Calculated properties

| Crystal | System | Method | Remark | Reactive chemisorption energy, gas-phase reference (negative = exothermic) [eV] |
|---|---|---|---|---|
| atomic H adsorbed on amorphous SiO2 with 2.1 OSiMe3 and 2.1 OH per nm² | coverage 0.69 per nm², reacted: CH4 (with CH3 from the surface, unbound) | rev-vdW-DF2//r2SCAN+rVV10 | not checked against measurements; one small patch, and a learned potential made the glass; the surface is metastable, as it has a lower form; other products may be lower | -0.98 |
| SF4 adsorbed on bare Mo(110) | coverage 0.89 per nm², reacted: split into S (on Mo) and 4 × F (on Mo), 4 S-F bonds opened | vdW-DF2 | the same calculation in r2SCAN+rVV10 missed its lab check; other products may be lower | -11.52 |
| HCl at bare θ-TaN(0001) with Ta termination | coverage 1.12 per nm², reacted: split into Cl (on Ta) and H (on Ta), 1 Cl-H bond opened | rev-vdW-DF2 | the same calculation in r2SCAN+rVV10 missed its lab check; the surface is metastable, as it has a lower form; other products may be lower | -4.06 |
| XeF2 adsorbed on Si(111), with one H on each top Si atom | coverage 0.87 per nm², reacted: split into Xe (unbound), F (on Si) and HF (with H from the surface, unbound), 2 Xe-F bonds opened | rev-vdW-DF2//r2SCAN+rVV10 | not checked against measurements; other products may be lower | -5.22 |
| adsorbed SiH$_{2}$I$_{2}$ on clean RuAl(110) | coverage 1.00 per nm², reacted: split into SiH (on Ru), H (on Ru), I (on Ru) and I (on Al and Ru), 1 Si-H and 2 I-Si bonds opened | r2SCAN+rVV10 | this method missed its lab check; other products may be lower | -5.81 |
| SF6 adsorbed on bare Ti(0001) | coverage 0.84 per nm², reacted: split into SF (on Ti) and 5 × F (on Ti), 5 S-F bonds opened | r2SCAN+rVV10 | this method missed its lab check; the slab's magnetism is unchecked; the slab's magnetism is probably much exaggerated; other products may be lower | -20.34 |
| MoO$_{2}$Cl$_{2}$ on θ = 0.25 ML O (hcp hollows, 2×2) on Ru(0001) | coverage 0.99 per nm², reacted: split into MoO2Cl (on O and Ru) and Cl (on Ru), 1 Mo-Cl bond opened | r2SCAN+rVV10 | not checked against measurements; other products may be lower | -2.73 |
| HBr on the bare tungsten (110) surface | coverage 0.88 per nm², reacted: split into Br (on W) and H (on W), 1 Br-H bond opened | vdW-DF2 | the same calculation in r2SCAN+rVV10 missed its lab check; other products may be lower | -2.38 |
| atomic Cl adsorbed on zinc-blende ZnS(110), with one H2S for each top Zn, a third of them split into SH and H | coverage 0.82 per nm², reacted: on 1 Zn, H2S came loose from the slab, and in the surface 1 S-Zn bond opened | HSE06-D3//r2SCAN+rVV10 | not checked against measurements; the surface is metastable, as it has a lower form; other products may be lower | -1.69 |
| Hf(OMe)4 adsorbed on Si0.5Ge0.5(100)-(2×1), with one H on each dimer atom | coverage 0.82 per nm², reacted: its Hf on 1 Ge, 1 of its O on 1 Si, inserted into a surface bond, and in the surface 1 Ge-Si bond opened | r2SCAN+rVV10 | not checked against measurements; one random arrangement of the alloy; counts from the monomer, though the vapour can be largely dimers; other products may be lower | -0.62 |
| F$_{2}$ on an amorphous Al$_{2}$O$_{3}$ film surface with [OH] = 7.2 nm⁻² | coverage 0.90 per nm², reacted: split into 2 × F (on Al), 1 F-F bond opened | RPBE-D3//r2SCAN+rVV10 | not checked against measurements; one small patch, and a learned potential made the glass; the surface is metastable, as it has a lower form; other products may be lower | -3.78 |
| SiMe3Cl adsorbed on bare anatase TiO2(101) | coverage 0.86 per nm², reacted: split into SiC3H9 (on O) and Cl (on Ti), 1 Si-Cl bond opened | r2SCAN+rVV10 | not checked against measurements; other products may be lower | -1.34 |
| SiH$_{2}$I$_{2}$ on hydroxylated monoclinic ZrO$_{2}$($\bar{1}$11) with 4.5 bridging OH per nm² | coverage 0.75 per nm², reacted: split into SiH2 (on O and Zr), I (on Zr) and I (unbound), 2 I-Si bonds opened | RPBE-D3//r2SCAN+rVV10 | not checked against measurements; other products may be lower | -1.91 |
| AlMe2Cl adsorbed on GaAs(110), with one OH on each top Ga and one H on each top As | coverage 0.74 per nm², reacted: AlC2H8OCl (with H2O from the surface, on Ga) | r2SCAN+rVV10 | not checked against measurements; counts from the monomer, though the vapour can be largely dimers; the surface is metastable, as it has a lower form; other products may be lower | -2.12 |
| SOCl$_{2}$ adsorbed on hydroxylated m-HfO$_{2}$($\bar{1}$11), 2.3 terminal + 2.3 bridging OH nm⁻² | coverage 0.76 per nm², reacted: split into SOCl (on Hf and O) and Cl (on Hf), 1 S-Cl bond opened | rev-vdW-DF2//r2SCAN+rVV10 | not checked against measurements; other products may be lower | -2.17 |
| adsorbed MoF$_{6}$ on a bare β-Ga$_{2}$O$_{3}$ (010) surface | coverage 0.73 per nm², reacted: split into MoF4 (on Ga and O) and 2 × F (on Ga), 2 Mo-F bonds opened | rev-vdW-DF2//r2SCAN+rVV10 | not checked against measurements; the surface is metastable, as it has a lower form; other products may be lower | -4.20 |
| ZnEt2 adsorbed on bare rutile SnO2(110) | coverage 0.78 per nm², reacted: split into ZnC2H5 (on O) and C2H5 (on O), 1 Zn-C bond opened | rev-vdW-DF2//r2SCAN+rVV10 | not checked against measurements; electrons probably enter the slab's conduction band, so it's sensitive to the cell and method; depends on the slab's thickness; other products may be lower | -3.22 |
| SiH2Cl2 adsorbed on amorphous InGaZnO4 with 6.9 OH per nm² | coverage 0.86 per nm², reacted: split into SiH2Cl (on O) and Cl (on Ga), 1 Si-Cl bond opened | ωB97M-V//r2SCAN+rVV10 | not checked against measurements; one small patch, and a learned potential made the glass; the surface is metastable, as it has a lower form; other products may be lower | -2.32 |
| SiH$_{4}$ on the bare niobium (110) surface | coverage 0.81 per nm², reacted: split into SiH (on Nb) and 3 × H (on Nb), 3 Si-H bonds opened | r2SCAN+rVV10 | this method missed its lab check | -4.10 |
| H$_{2}$ on Ir(111) precovered with 0.25 ML O in fcc sites, (2×2) cell | coverage 0.98 per nm², reacted: split into 2 × H (on Ir), 1 H-H bond opened | r2SCAN+rVV10 | not checked against measurements | -0.89 |
| BCl$_{3}$ on the bare p(2×2)-reconstructed Ge(100) surface with buckled dimers | coverage 0.78 per nm², reacted: split into BCl2 (on Ge) and Cl (on Ge), 1 B-Cl bond opened | RPBE-D3//r2SCAN+rVV10 | the same calculation in r2SCAN+rVV10 missed its lab check; other products may be lower | -1.15 |
| SiMe2Cl2 adsorbed on bare NiSi(010), in the setting Pnma, whose b is the shortest axis | coverage 0.89 per nm², reacted: split into SiC2H6Cl (on Ni and Si) and Cl (on Si), 1 Si-Cl bond opened | vdW-DF2 | not checked against measurements; the thin slab distorts; the surface is metastable, as it has a lower form; other products may be lower | -1.04 |
| hexafluorobutadiene adsorbed on hydroxylated wurtzite ZnO(10-10), with 3.0 terminal OH, 3.0 bridging OH and 3.0 H2O per nm² | coverage 0.75 per nm², reacted: C4HOF6 (with OH from the surface, on Zn) | HSE06-D3//r2SCAN+rVV10 | not checked against measurements; other products may be lower | -1.08 |
| HF on NH$_{2}$/H-terminated GaN(10$\bar{1}$0), one NH$_{2}$ per top Ga and one H per top N | coverage 1.01 per nm², reacted: split into F (unbound) and H (on N), 1 F-H bond opened | ωB97M-V//r2SCAN+rVV10 | not checked against measurements; other products may be lower | -0.99 |
| atomic O adsorbed on β-Si3N4(0001) with 6.0 Cl and 6.0 NH per nm² | coverage 0.67 per nm², reacted: OCl (with Cl from the surface, on Si) | rev-vdW-DF2//r2SCAN+rVV10 | not checked against measurements; other products may be lower | -3.11 |
| HCl adsorbed on fluorinated bixbyite Y2O3(111), with 9.3 F per nm² | coverage 0.52 per nm², reacted: split into Cl (on Y) and H (on O), 1 Cl-H bond opened | r2SCAN+rVV10 | not checked against measurements; one of several forms of this termination; other products may be lower | -1.70 |
| ClF3 adsorbed on a free monolayer of MoS2, with one top S in 16 missing | coverage 0.72 per nm², reacted: split into F2Cl (unbound) and F (on Mo), 1 Cl-F bond opened | RPBE-D3//r2SCAN+rVV10 | not checked against measurements; other products may be lower | -3.59 |
| SiCl4 adsorbed on bare TiN(111), ending in Ti | coverage 1.08 per nm², reacted: split into SiCl (on Ti) and 3 × Cl (on Ti), 3 Si-Cl bonds opened | rev-vdW-DF2 | the same calculation in r2SCAN+rVV10 missed its lab check; other products may be lower | -8.37 |
| F$_{2}$ on free-standing single-layer h-BN | coverage 0.74 per nm², reacted: split into F (on N) and F (on B), 1 F-F bond opened | ωB97M-V//r2SCAN+rVV10 | not checked against measurements; other products may be lower | -1.63 |
| GaCl$_{3}$ on the bare rhodium (111) surface | coverage 1.01 per nm², reacted: split into GaCl (on Rh) and 2 × Cl (on Rh), 2 Ga-Cl bonds opened | r2SCAN+rVV10 | this method missed its lab check; counts from the monomer, though the vapour can be largely dimers; other products may be lower | -3.75 |
| SiMe3(OMe) adsorbed on bare α-MoO3(010) | coverage 0.77 per nm², reacted: its Si on 1 O, rearranged, and in the adsorbate 1 Si-C bond opened and 1 C-O bond formed | rev-vdW-DF2//r2SCAN+rVV10 | not checked against measurements; electrons probably enter the slab's conduction band, so it's sensitive to the cell and method; other products may be lower | -1.02 |